Simulation summary

TiSiO4 in Cmmm by LAK (remark: doubtful: it includes the strain energy of another functional's geometry) -> formation energy -3.05 eV per atom